Computed values

## Ti4GaC2 (Cmcm), (011) surface
r²SCAN+rVV10 results
surface energy: 2.62 J/m²

## (0001) rhombohedral double perovskite Ba2BiSbO6 surface
r2SCAN meta-GGA results
remark: perhaps lowered by a distortion
surface energy: 0.77 J/m²

## (1 0 2) Bi4 O4 Se3 surface (No. 38)
r2SCAN meta-GGA results
surface energy: 0.42 J/m²

## Fe2Co4GaSi (R-3m), (01-15) surface
r2SCAN meta-GGA results
surface energy: 2.61 J/m²

## (1 1 1) Cl1 Cu1 H3 N1 surface (No. 199)
r²SCAN+rVV10 results
surface energy: 0.25 J/m²

## (1 1 6) Al3 Co4 Ti1 surface (No. 139)
r2SCAN meta-GGA results
surface energy: 2.65 J/m²

## (1 1 1) B2 Cr2 Si1 surface (No. 65), spin-paired calculation
r2SCAN meta-GGA results
surface energy: 2.27 J/m²

## (1 0 3) Si1 Te4 Zn2 surface (No. 82)
r²SCAN+rVV10 results
remark: may be polar
surface energy: 0.54 J/m²

## Nb5Ga (Cmmm), (110) surface
r2SCAN meta-GGA results
surface energy: 2.31 J/m²

## (0 0 1) Ag2 Hg1 S1 Se3 Sn1 surface (No. 8)
r²SCAN+rVV10 results
surface energy: 0.34 J/m²

## (0 1 2) La1 Mg1 O6 Sr1 Ta1 surface (No. 4)
r2SCAN meta-GGA results
surface energy: 1.47 J/m²

## (10-11) La1 Mg2 P2 surface (No. 164)
r2SCAN meta-GGA results
surface energy: 0.74 J/m²

## MgTi2O4 (R3m), (01-12) surface
r2SCAN meta-GGA results
surface energy: 1.37 J/m²

## Nb2InC MAX phase (P63/mmc), (10-12) surface
r2SCAN meta-GGA results
surface energy: 2.06 J/m²

## (1 0 0) F1 O3 Ti1 Y1 surface (No. 12)
r2SCAN meta-GGA results
surface energy: 0.70 J/m²

## Ta4BS5 (C2/m), (100) surface
r2SCAN meta-GGA results
surface energy: 0.31 J/m²

## geikielite (magnesium titanate), (10-14) facet
r2SCAN meta-GGA results
surface energy: 1.16 J/m²

## (1 1 2) B1 V2 surface (No. 87)
r2SCAN meta-GGA results
surface energy: 3.54 J/m²

## hcp Ag (P63/mmc), (0001) surface
r2SCAN meta-GGA results
surface energy: 0.92 J/m²
experiment: Ag (Fm-3m): mean surface energy = 1.14 J/m² (crystal-vapour)

## (0 1 0) Al1 Cu2 S3 surface (No. 9)
r2SCAN meta-GGA results
surface energy: 0.59 J/m²

## Ga4Sb3As (I-42m), (110) surface
r²SCAN+rVV10 results
surface energy: 0.71 J/m²

## Mg6Sn2Ge (P-3m1), (01-12) surface
r2SCAN meta-GGA results
surface energy: 0.63 J/m²

## Sb3Se4 (R-3m), (01-15) surface
r²SCAN+rVV10 results
surface energy: 0.15 J/m²

## (1 0 2) Be1 Cu2 Ge1 Te4 surface (No. 82)
r²SCAN+rVV10 results
remark: may be polar
surface energy: 0.59 J/m²